Relaxed structures from a DFT study of Al on Y's site next to a vacancy of O in Y2O3 (Ia-3); on the Y site with 6 O at 2.25 to 2.33 Å

They can include metastable forms, forms that only their symmetry keeps from distorting, and reference structures, such as a clean host or a free molecule. Many lattices were held, and may come from another functional. Learned potentials proposed many of the starting structures, and made any amorphous part.

A supercell with the defect (1 Al, 95 O and 63 Y atoms, charge +2), relaxed in r2SCAN:
159
Lattice="0 -10.6089 -10.6089 -10.6089 10.6089 0 10.6089 0 -10.6089" pbc="T T T"
Y 5.304 -5.323 -21.187
O 6.775 -6.688 -20.157
O 9.561 -9.123 -19.835
O 1.373 -1.068 -19.784
Y -2.318 -0.001 -18.562
Y 7.605 -5.317 -18.548
Y 5.293 -2.669 -18.235
Y -0.012 2.66 -18.217
O 9.211 -6.353 -17.386
O 3.93 -4.28 -17.402
O 1.369 1.036 -17.426
O 6.343 -6.815 -17.265
O 1.052 -3.828 -17.302
O -1.036 -1.494 -17.294
O 3.799 -1.38 -17.02
O 6.77 -3.941 -16.944
O -1.511 1.371 -16.937
Y 7.933 -7.642 -15.888
Y 0.017 -5.312 -15.906
Y 5.289 -5.339 -15.896
Y 10.603 -5.311 -15.919
Y 2.655 -2.997 -15.916
Y -2.626 -2.327 -15.93
Y -0.001 0 -15.907
Y 2.648 2.309 -15.918
O -1.478 -3.948 -14.869
O 9.146 -3.9 -14.853
O 1.5 -1.378 -14.875
O 3.8 -6.798 -14.826
O -3.912 1.344 -14.83
O 6.34 -1.492 -14.551
O 4.265 -3.839 -14.539
O -4.225 -1.545 -14.533
O 1.042 1.498 -14.542
O -1.061 3.818 -14.534
O 6.66 -6.385 -14.363
O 1.393 -4.26 -14.427
O -1.382 -1.047 -14.409
O 3.93 1.044 -14.433
O 3.722 -10.014 -14.137
Y 0.01 -2.657 -13.601
Y 5.268 -7.992 -13.546
Y -2.25 -5.356 -13.268
Y -3.011 -0.014 -13.258
Y 2.314 0.001 -13.267
Y 7.601 0.003 -13.261
Y -2.307 5.321 -13.271
Y 3.002 -5.305 -13.246
Y -5.144 -2.85 -13.01
Y 0.032 -7.986 -12.855
Y 5.304 -2.647 -12.919
Y 0.01 2.659 -12.932
O 1.385 -6.304 -12.094
O -3.884 -4.332 -12.107
O 6.719 -4.237 -12.105
O 3.925 -1.04 -12.104
O -1.391 1.059 -12.114
O 1.388 4.276 -12.11
O 4.284 -6.785 -11.97
O -1.054 -3.809 -11.982
O 1.043 -1.488 -11.988
O 6.335 1.501 -11.986
O 4.256 3.853 -11.986
O -0.93 6.908 -11.973
O -4.251 1.484 -11.946
O 3.824 -3.921 -11.652
O -3.991 -1.406 -11.676
O 6.787 -1.366 -11.653
O 1.494 1.387 -11.658
O -1.481 3.968 -11.659
O -1.476 -6.707 -11.637
O 1.387 -9.087 -11.479
Y 0.032 -10.525 -10.617
Y 2.648 -7.583 -10.594
Y 0.002 -5.303 -10.599
Y -2.652 -3.007 -10.595
Y -8.007 -2.341 -10.582
Y 2.651 -2.307 -10.611
Y 0.004 0.005 -10.624
Y 5.292 0.002 -10.605
Y 7.942 2.302 -10.601
Y -2.612 2.354 -10.612
Y 2.654 2.995 -10.608
Y -5.285 5.324 -10.606
Y 0.011 5.309 -10.614
Y -2.636 7.647 -10.611
Y -5.192 0.099 -10.475
O 1.484 -3.914 -9.562
O -1.527 -1.367 -9.596
O -6.76 1.387 -9.57
O -3.798 3.936 -9.561
O 1.526 6.692 -9.585
O -1.476 9.244 -9.567
O 3.797 1.384 -9.523
O -6.365 -1.493 -9.363
O 1.036 -6.769 -9.202
O -4.269 -3.815 -9.236
O 4.249 -1.488 -9.23
O -1.042 1.5 -9.237
O 1.048 3.824 -9.23
O -4.231 6.814 -9.237
O -1.402 -4.251 -9.114
O 1.359 -1.031 -9.11
O 6.667 1.045 -9.1
O -3.905 1.068 -9.091
O -6.664 4.291 -9.092
O 3.928 4.261 -9.109
O -1.355 6.354 -9.125
Y -0.003 -2.657 -8.31
Y 5.292 2.633 -8.26
Y -5.309 2.704 -8.279
Y -0.012 7.964 -8.294
Y 2.301 -5.298 -7.957
Y -7.634 0.019 -7.976
Y -2.298 -0.008 -7.956
Y -2.968 5.314 -7.962
Y 2.979 -0.014 -7.947
Y 2.312 5.287 -7.937
Y 0 2.655 -7.623
Y -5.294 7.952 -7.628
O -3.938 -1.057 -6.83
O 1.355 1.041 -6.763
O -1.356 4.258 -6.8
O -6.674 6.345 -6.806
O -3.941 9.565 -6.767
O 1.034 -3.803 -6.683
O -1.063 -1.503 -6.689
O -6.359 1.496 -6.7
O -4.234 3.808 -6.684
O 4.234 1.477 -6.574
O 3.806 -1.403 -6.369
O -1.496 1.374 -6.358
O -3.8 6.675 -6.356
O -9.124 3.93 -6.337
O 1.52 3.884 -6.319
Y -2.677 -2.323 -5.304
Y -5.312 0.005 -5.321
Y -0.063 -0.018 -5.343
Y 2.601 2.258 -5.274
Y -2.64 2.993 -5.301
Y -5.293 5.279 -5.338
Y -7.939 7.594 -5.339
Y -5.351 10.516 -5.259
O 1.543 -1.32 -4.326
O -3.816 1.377 -4.273
O -6.8 3.927 -4.261
O -6.327 6.767 -3.963
O -0.987 3.76 -3.934
O -1.368 -1.054 -3.809
O 1.096 1.281 -3.784
O -3.906 4.263 -3.815
O -9.219 6.379 -3.821
Al 2.093 -0.085 -3.095
Y 0.042 -2.631 -3.036
Y -5.302 2.656 -3
Y -7.611 5.306 -2.673
O -9.016 9.429 -1.685
O -1.392 1.019 -1.487
O -6.745 6.827 -1.111
